Calculated properties

hexagonal beryllium oxide [P63mc], (21-30) surface plane
functional: DFT (r2SCAN)
γ_surf: 1.72 J/m2

tetragonal WRe [P4/nmm], (102) surface plane
functional: DFT (r2SCAN)
γ_surf: 3.25 J/m2